Simulation summary

InAl3P2As2 (Cm) was studied in HSE06, where its volume equals 22.9 Å3/atom.
Within r²SCAN, Sr2Se3 (I41md) is found to have a volume of 28.4 Å3/atom.
AgSiF6 (P-1) was studied in HSE06, where its volume equals 13.1 Å3/atom.
Within HSE06+D3(BJ), MgGa2Te4 (R-3m) is found to have a volume of 29.1 Å3/atom.